Simulation summary

We ran DFT-r2SCAN on neutral antisite tantalum on the platinum sublattice (site 4 of 5) in TaNbPt₁₄ in No. 123 (32-atom cell, from the pure elements) and found that its formation energy is -0.45 eV.